rev-vdW-DF2 predicts that Zr2I4BrCl (Pm) (at 3 GPa) has a volume per atom of 30.6 Å3/atom.
PET-OMat-S (machine-learned potential) predicts that tetragonal Lu2Co2O3Se2 (I4/mmm) (remark: not the ground state) has an elastic stiffness coefficient c44 of 15.22 GPa, a Hill-averaged Poisson ratio of 0.348, a polycrystalline longitudinal sound velocity of 4.039 km s⁻¹, a transverse wave speed cT in a polycrystalline solid of 1.949 km s⁻¹ and a ΘD (elastic) of 260.6 K.
SG4 predicts that monoclinic ordered Mg0.5Zn0.5Se (Cm) has a volume per atom of 24.2 Å3/atom.
vdW-DF3-opt1 gives orthorhombic Cs3PO2S2 (Imm2) a calculated electronic band gap of 2.93 eV.
DFT-r2SCAN gives tetragonal CrCo4 (I4/m) (remark: doubtful: it includes the strain energy of another functional's geometry) a ΔHf of 0.19 eV/atom.
SevenNet-0 (machine-learned potential) predicts that tetragonal Co2PdFe9 (P4/mmm) has an elastic stiffness coefficient c44 of 69.84 GPa, a Hill-averaged Poisson ratio of 0.431, a polycrystalline longitudinal sound velocity of 5.859 km s⁻¹, a transverse wave speed cT in a polycrystalline solid of 2.033 km s⁻¹ and a ΘD (elastic) of 300.0 K.
vdW-DF predicts that IrB2 (Pmmn) has a DOS within ~0.2 eV of EF of 0.271 states/eV per atom.
DFT-HSE06 predicts that Sn4PbSiN2 (P2/m) has a volume per atom of 19.8 Å3/atom.
DFT-r2SCAN gives Pb4SnSTe4 (I4/mmm) (-2.4% uniaxial strain along [001], other dimensions held) a calculated electronic band gap of 0.49 eV.
DFT-r2SCAN gives monoclinic Ga2B3N5 (Cm) (+0.75% biaxial strain in the (010) plane) a volume per atom of 8.0 Å3/atom.
GAM gives orthorhombic FeCuGe (Cmcm) (on the lattice of FeCuSi) a DOS within ~0.4 eV of EF of 0.489 states/eV per atom and a largest on-site spin moment of 2.166 μ_B.
DFT-PBEsol gives pyrochlore Lu2Os2O7 (remark: doubtful) a volume per atom of 11.6 Å3/atom.